First-principles data

PET-OMat-S (machine-learned potential) run on AlVC₂ (No. 156) finished: enthalpy of formation = 0.1 eV/atom